Simulation summary

SnTiRa2O6 in No. 225 by G0W0 from r2SCAN => calculated G0W0 band gap used for the scissor correction of the spectrum 4.52 eV, calculated E_g (G0W0) 4.52 eV
MgTeCl6 in P-31m by G0W0 from r2SCAN => calculated G0W0 band gap used for the scissor correction of the spectrum 5.36 eV, calculated E_g (G0W0) 5.36 eV